{"compound": "CoTeCl", "space_group": "C2/m", "method": "r²SCAN+rVV10", "intralayer electron effective mass [mₑ]": 0.69, "electron density-of-states effective mass [mₑ]": 2.7, "CB effective density of states at 300 K [cm⁻³]": 1.1e+20, "energy separation between the two lowest conduction bands [eV]": 0.23, "hole effective mass m_p* [mₑ]": 3.4, "hole eff. mass (in-plane) [mₑ]": 2.9}
{"compound": "Li(NH3)Cl", "space_group": "Cmc21", "method": "r²SCAN+rVV10", "intralayer electron effective mass [mₑ]": 0.53, "electron density-of-states effective mass [mₑ]": 0.51, "CB effective density of states at 300 K [cm⁻³]": 9.1e+18, "energy separation between the two lowest conduction bands [eV]": 1.57, "hole effective mass m_p* [mₑ]": 2.3, "hole eff. mass (in-plane) [mₑ]": 2.6}